formula; symmetry; case; theory; remark; result
monoclinic ZrO2; -; C-for-O substitution complexed with a Ge-for-Zr substitution, charge +1, spin 1/2, on the O site with 4 Zr at a mean 2.21 Å, about C1 symmetry, nucleus: C with 1 O at 1.41 Å, 1 Ge at 1.90 Å and 2 Zr at 2.33 to 2.72 Å, part of the defect and with the most spin; r2SCAN on HSE06 geometries; this charge is never the stable one; spin density integrated over the atom's Voronoi cell 0.720 electrons
AlN; -; Hf-for-Al substitution complexed with a Mg-for-Al substitution, charge +1, spin 1/2, about Cs symmetry, nucleus: Hf with 5 N at 2.01 to 2.92 Å, part of the defect, 5.03 Å from the atom with the most spin; PBEsol on HSE06 geometries; -; spin density integrated over the atom's Voronoi cell 0.002 electrons
hafnon (HfSiO4); -; P-for-Si substitution complexed with a Ti-for-Hf substitution, charge -3, spin 1, about C1 symmetry, nucleus: Hf with 8 O at 2.11 to 2.35 Å, 3.55 Å from the atom with the most spin; DD-PBE0 on HSE06 geometries; -; spin density integrated over the atom's Voronoi cell 0.004 electrons
cubic BN; -; C-for-N substitution complexed with an O-for-N substitution, charge +1, spin 1/2, about C1 symmetry, nucleus: C with 4 B at 1.53 to 1.72 Å, part of the defect and with the most spin; r2SCAN on HSE06 geometries; -; spin density integrated over the atom's Voronoi cell 0.304 electrons
HfO2; Pca21, No. 29; Ti-for-Hf substitution complexed with a Zr-for-Hf substitution, charge +1, spin 1/2, about C1 symmetry, nucleus: Hf with 7 O at 2.09 to 2.23 Å, 2.14 Å from the atom with the most spin; HSE06 hybrid DFT; "a lower, rearranged state exists; the electron may be partly the host's own"; "spin density integrated over the atom's Voronoi cell -0.008 electrons; p-projected spin magnetization within the atom's PAW sphere -0.001 electrons; integrated d spin density inside the atomic PAW sphere -0.008 electrons"
α-quartz SiO2; -; Al-for-Si substitution complexed with a Sn-for-Si substitution, charge +1, spin 1, about C1 symmetry, nucleus: Sn with 4 O at 1.87 to 2.05 Å, part of the defect, 2.05 Å from the atom with the most spin; HSE06 hybrid DFT; HSE06, which gave the structure, may spread the hole too far; "spin density integrated over the atom's Voronoi cell -0.007 electrons; atomic s spin population ρs (PAW sphere) -0.004 electrons; p-projected spin magnetization within the atom's PAW sphere -0.010 electrons; f component of the site's PAW-sphere spin magnetisation 0.004 electrons"
3C-SiC; F-43m, No. 216; Cu-for-Si substitution, 3C polytype, charge +1, spin 1, about C3v symmetry, nucleus: C with 4 Si at 1.89 Å, 4.73 Å from the atom with the most spin, mean of 3 alike; r2SCAN on HSE06 geometries; -; spin density integrated over the atom's Voronoi cell 0.025 electrons
C-type Y2O3; -; Al-for-Y substitution, charge -1, spin 1/2, on the Y site with 6 O at a mean 2.28 Å, about C1 symmetry, nucleus: Y with 6 O at 2.22 to 2.38 Å, 3.83 Å from the atom with the most spin; HSE06 hybrid DFT; -; "spin density integrated over the atom's Voronoi cell 0.097 electrons; atomic s spin population ρs (PAW sphere) 0.004 electrons; p-projected spin magnetization within the atom's PAW sphere 0.014 electrons; integrated d spin density inside the atomic PAW sphere 0.044 electrons; f component of the site's PAW-sphere spin magnetisation 0.004 electrons"
ordered Hf0.5Zr0.5O2; Pc, No. 7; Ta-for-Hf substitution complexed with interstitial O, polar orthorhombic phase, Hf and Zr in alternate (001) planes, charge -2, spin 1/2, about C1 symmetry, nucleus: Hf with 8 O at 2.10 to 2.59 Å, 3.32 Å from the atom with the most spin; HSE06 hybrid DFT; -; "spin density integrated over the atom's Voronoi cell 0.022 electrons; integrated d spin density inside the atomic PAW sphere 0.016 electrons"
zinc blende Si0.5Ge0.5; -; Ni-for-Si substitution, an ordered alloy, charge -2, spin 1, about C3v symmetry, nucleus: Ge with 4 Si at 2.40 to 2.41 Å, 6.05 Å from the atom with the most spin, mean of 6 alike; HSE06 hybrid DFT; -; "spin density integrated over the atom's Voronoi cell 0.017 electrons; atomic s spin population ρs (PAW sphere) 0.003 electrons; p-projected spin magnetization within the atom's PAW sphere 0.008 electrons; integrated d spin density inside the atomic PAW sphere 0.001 electrons"
Si; -; substitutional Au complexed with substitutional Se, charge 0, spin 1/2, about Cs symmetry, nucleus: Si with 3 Si at 2.32 to 2.36 Å and 1 Au at 2.37 Å, 2.37 Å from the atom with the most spin, mean of 2 alike; DD-PBE0 on HSE06 geometries; sensitive to the k-mesh; spin density integrated over the atom's Voronoi cell 0.173 electrons
GaN; -; Cd-for-Ga substitution complexed with a Fe-for-Ga substitution, charge -1, spin 5/2, about Cs symmetry, nucleus: Fe with 4 N at 1.90 to 1.99 Å, part of the defect and with the most spin; PBEsol on HSE06 geometries; -; spin density integrated over the atom's Voronoi cell 3.802 electrons
Ge; -; substitutional Ru, at the measured lattice, charge -1, spin 1/2, about C3v symmetry, nucleus: Ge with 4 Ge at 2.44 to 2.45 Å, 6.1 Å from the atom with the most spin, mean of 3 alike; HSE06 hybrid DFT; sensitive to the k-mesh; "spin density integrated over the atom's Voronoi cell 0.015 electrons; atomic s spin population ρs (PAW sphere) 0.006 electrons; p-projected spin magnetization within the atom's PAW sphere 0.004 electrons"
Si2N2O; Cmc21, No. 36; Mn-for-Si substitution, charge -1, spin 2, about C1 symmetry, nucleus: Si with 1 O at 1.63 Å and 3 N at 1.68 to 1.73 Å, 2.96 Å from the atom with the most spin; HSE06 hybrid DFT; -; "spin density integrated over the atom's Voronoi cell 0.010 electrons; atomic s spin population ρs (PAW sphere) 0.002 electrons; p-projected spin magnetization within the atom's PAW sphere 0.004 electrons; integrated d spin density inside the atomic PAW sphere 0.002 electrons"
anatase (TiO2); -; vanadium-for-Ti substitution, charge 0, spin 1/2, about Cs symmetry, nucleus: Ti with 6 O at 1.90 to 1.99 Å, 3.77 Å from the atom with the most spin, mean of 2 alike; HSE06 hybrid DFT; -; "spin density integrated over the atom's Voronoi cell 0.005 electrons; integrated d spin density inside the atomic PAW sphere 0.005 electrons"
β-Si3N4; -; C-for-Si substitution complexed with a Hf-for-Si substitution, charge -1, spin 1/2, about Cs symmetry, nucleus: Si with 4 N at 1.73 to 1.78 Å, 2.89 Å from the atom with the most spin, mean of 2 alike; PBEsol on HSE06 geometries; -; spin density integrated over the atom's Voronoi cell 0.026 electrons